DFT results

ZnCdN12 (space group P1) by DFT-r2SCAN (remark: doubtful: the cell and its end members may not have kept one structure) -> ΔE_mix vs. C2 ZnN6 and C2 CdN6 6.272 meV per atom
(001)-oriented S2Se2V5 surface (space group C2/m), 6.4 Å thin film by r2SCAN+D3(BJ) (remark: doubtful) -> net spin moment 0.47 μB/atom
(10-10)-oriented CdMgS3Zn surface (space group P63mc), 6.9 Å thin film by EV93 -> IP 4.18 eV
Fe2AlB2 (space group Cmmm), Zn substituting for Al, 10% Zn by DFT-PBEsol -> lattice parameter along the a axis 2.890 angstrom, lattice constant b 10.99 angstrom, length of lattice vector c 2.799 angstrom, average of the 2 shortest interatomic distances from the doping site 2.252 angstrom, relative change in mean atomic volume 0.210 %
(101)-oriented tetragonal scheelite bismuth vanadate surface, 9.3 Å thin film by HISS -> CBM depth below vacuum 3.00 eV
Br5ClCs2Ti (space group I4mm) by PET-OMat-S+D3(BJ) (machine-learned potential) -> bulk modulus 12 GPa
AlNiRhY2, slab cut parallel to the (100) plane, around 8 Å in thickness, indices relative to the ordered structure's axes by PBEsol+DMFT -> computed bandgap 0.00 eV
PtPdNi4 (space group F-43m), neutral Pd vacancy, 24-atom cell, from the pure elements by DFT-r2SCAN -> defect formation enthalpy ΔHf 1.66 eV